| crystal | space group | system | method | remark | surface energy γ [J m⁻²] |
|---|---|---|---|---|---|
| TiNi8 (1 0 1) surface | I4/mmm, tetragonal | 12.7 Å thick film | SevenNet-0 (machine-learned potential) | - | 2.12 |
| Al2WO6 (11-20) surface | P-31m, trigonal | 9.5 Å thick film | LDA | doubtful: it includes the strain energy of another functional's geometry | 1.79 |
| roterbärite (CuPdBiSe3) | - | (0 1 0) slab, 7.9 Å thick film | PET-OMat-S+D3(BJ) (machine-learned potential) | - | 0.77 |
| Pb4SnSeTe4 | I4mm | (110) surface, 9.5 Å film | r2SCAN+SOC | doubtful: it includes the strain energy of another functional's geometry | 0.17 |
| InAuAs2 (0 1 0) surface | C2/m, monoclinic | 5.5 Å thick film | HSE06 | doubtful: it includes the strain energy of another functional's geometry | 0.75 |
| V9W (0 1 0) surface | P2_1/m, monoclinic | 8.4 Å thick film | WC | doubtful: it includes the strain energy of another functional's geometry | 2.86 |
| Ba2PdCuP2 | P-6m2 | (11-20) surface, 8.3 Å film | HSE06 | doubtful: it includes the strain energy of another functional's geometry | 0.76 |
| Sc4Rh2Ga (0001) surface | R-3m, rhombohedral | 7.3 Å thick film | LDA | doubtful: it includes the strain energy of another functional's geometry | 1.22 |